Simulation summary

At the a relaxation time of 10 fs in r2SCAN with spin-orbit coupling level, HMgSbSr (P3m1) (temperature: 600, doping: 20) shows a peak power factor with electrons at 600 K for 10 fs of 51.4 μW/(cm K²) and a peak power factor with holes at 600 K for 10 fs of 19.5 μW/(cm K²).

At the a relaxation time of 10 fs in r2SCAN with spin-orbit coupling level, CeLi<sub>2</sub>P<sub>2</sub> (P-3m1) (temperature: 600, doping: 21) shows a peak power factor with electrons at 600 K for 10 fs of 6.1 μW/(cm K²) and a peak power factor with holes at 600 K for 10 fs of 86.1 μW/(cm K²).

According to a relaxation time of 10 fs in r2SCAN with spin-orbit coupling, Li3AlP2 (P-4m2) (temperature: 600, doping: 20) has a peak power factor with electrons at 600 K for 10 fs of 24.7 μW/(cm K²) and a peak power factor with holes at 600 K for 10 fs of 39.3 μW/(cm K²).

According to a relaxation time of 10 fs in r2SCAN with spin-orbit coupling, Li<sub>2</sub>P<sub>2</sub>Th (P-3m1) (temperature: 600, doping: 21) has a peak power factor with electrons at 600 K for 10 fs of 48.7 μW/(cm K²) and a peak power factor with holes at 600 K for 10 fs of 80.4 μW/(cm K²).

At the a relaxation time of 10 fs in r2SCAN with spin-orbit coupling level, potassium diselenide (Cmce) (temperature: 600, doping: 21) shows a peak power factor with electrons at 600 K for 10 fs of 22.7 μW/(cm K²) and a peak power factor with holes at 600 K for 10 fs of 16.3 μW/(cm K²).

At the a relaxation time of 10 fs in r2SCAN level, Tl2SiCl6 (Fm-3m) (temperature: 600, doping: 21) shows a peak power factor with electrons at 600 K for 10 fs of 7.8 μW/(cm K²) and a peak power factor with holes at 600 K for 10 fs of 33.6 μW/(cm K²).

At the a relaxation time of 10 fs in r2SCAN level, Ba<sub>2</sub>Cl<sub>6</sub>Zn (Fm-3m) (temperature: 600, doping: 21) shows a peak power factor with electrons at 600 K for 10 fs of 16.2 μW/(cm K²) and a peak power factor with holes at 600 K for 10 fs of 36.0 μW/(cm K²).

At the a relaxation time of 10 fs in r2SCAN with spin-orbit coupling level, ThMgH6 (R-3m) (temperature: 600, doping: 21) shows a peak power factor with electrons at 600 K for 10 fs of 60.1 μW/(cm K²) and a peak power factor with holes at 600 K for 10 fs of 88.2 μW/(cm K²).

According to a relaxation time of 10 fs in r2SCAN with spin-orbit coupling, Cu2MgHfSe4 (Pm) (temperature: 600, doping: 20) has a peak power factor with electrons at 600 K for 10 fs of 35.5 μW/(cm K²) and a peak power factor with holes at 600 K for 10 fs of 23.9 μW/(cm K²).

At the a relaxation time of 10 fs in r2SCAN with spin-orbit coupling level, mercury(I) oxide (P2<sub>1</sub>/m) (temperature: 600, doping: 20) shows a peak power factor with electrons at 600 K for 10 fs of 25.4 μW/(cm K²) and a peak power factor with holes at 600 K for 10 fs of 25.2 μW/(cm K²).

At the a relaxation time of 10 fs in r2SCAN with spin-orbit coupling level, Na<sub>2</sub>P<sub>2</sub>Th (P-3m1) (temperature: 600, doping: 21) shows a peak power factor with electrons at 600 K for 10 fs of 53.6 μW/(cm K²) and a peak power factor with holes at 600 K for 10 fs of 69.2 μW/(cm K²).